(501)-oriented Co surface in Fm-3m, miscut from (100), without reconstruction by LDA on rescaled PBEsol geometries (remark: not checked against measurements) -> work function 4.9 eV [lab value: Co (fcc, Fm-3m): work function 5 eV]
(320)-oriented Ir surface in Fm-3m, miscut from (110), without reconstruction by GGA-PBEsol (remark: not checked against measurements) -> work function 5.0 eV [lab value: Ir (fcc, Fm-3m): work function 5.27 eV]